- Ba5Ga (P4/mmm), (110) surface, 11.7 Å film: HSE06 work function 2.34 eV